First-principles data

When Ti4N3 [Cmmm] is calculated with rev-vdW-DF2, the N(E) within ~0.4 eV of EF is 0.502 states/eV per atom.
We ran DFT-PBEsol on an Ag-on-Pt substitution (Ag(Pt)) in BaPt₄Ge₁₂ [Im3̄] (1 in 8) and found that its N(E) within ~0.4 eV of EF is 0.461 states/eV per atom.